Computed values

compound  symmetry  system  method  result
Nb2Ta2C2TeS  Pmm2, No. 25  SL with (m, n) = (3, 3)  DFT-PBE  mean nearest-neighbour (NN) distance of sulfur for a coordination number of 6 2.547 Å
SnGe3Se2S2  Pm  2 + 2 superlattice  DFT-PBEsol  mean nearest-neighbour (NN) distance of sulfur for a coordination number of 6 2.793 Å; mean nearest-neighbour (NN) distance of selenium for a coordination number of 6 2.831 Å